First-principles data

When a Si dangling bond with three Si back-bonds in the near-interface region of Si(001) covered by SiO<sub>2</sub>, model 3 (0.9 Å into the Si from interface 2) is calculated with HSE06 (remark: one site in one model; this method missed its lab check), the isotropic Si-29 hyperfine coupling constant of the atom with the largest spin density, charge state 0 is -279.4 MHz.
We ran HSE06 on Si on C's site near the interface of SiO2 on the polar faces of 4H-SiC (3.0 Å into the 4H-SiC from interface 2, the C face, (000-1), of 4H-SiC against SiO2, at a site bonded to 4 Si) (remark: one site in one model; this method missed its lab check) and found that its isotropic Si-29 hyperfine coupling constant of the atom with the largest spin density, charge state +1 is -9.1 MHz.
We ran HSE06 on a Si vacancy near the interface of Si4O5N2 on Si(001) (8.9 Å into the Si from interface 2, at a site bonded to 4 Si) (remark: one site in one model; this method missed its lab check) and found that its isotropic Si-29 hyperfine coupling constant of the atom with the largest spin density, charge state +1 is -220.2 MHz.